Computed values

compound & symmetry & system & theory & λ_e-ph \\
\hline
Mg2Ca6O & No. 225 & - & linear response in r2SCAN & 0.31 \\
LiB & R-3m & spin-orbit: if heavy & linear response in r2SCAN & 0.73 \\
rock-salt TiN & Fm-3m & - & linear response in PBEsol & 0.66 \\
NbTi3C4 & No. 139 & - & linear response in r2SCAN & 0.41 \\
RhSr2 & No. 87 & spin-orbit: if heavy & linear response in r2SCAN & 0.24 \\
Mo4N2H & No. 164 & spin-orbit: if heavy & linear response in r2SCAN & 0.39 \\
ZnZr3 & No. 129 & spin-orbit: if heavy & linear response in r2SCAN & 0.78 \\
V3Ti2C5 & No. 166 & - & linear response in PBEsol & 0.76 \\
V2Ti2C3 & No. 65 & - & linear response in r2SCAN & 0.28 \\
TaTi2Hf3N6 & No. 160 & - & linear response in r2SCAN & 0.69 \\
BiSnIn & No. 109 & - & linear response in r2SCAN & 1.04 \\
Pd12P2H5 & No. 99 & spin-orbit: if heavy & linear response in r2SCAN & 1.11 \\